DFT results

SnZrHf2S8 (space group C2/m, no. 12) by rVV10 => hole eff. mass (directional harmonic avg.) 0.664 m0, G_VRH 22.12 GPa, polycrystalline Young's modulus (Hill) 55.45 GPa, Poisson's ratio (Hill) 0.253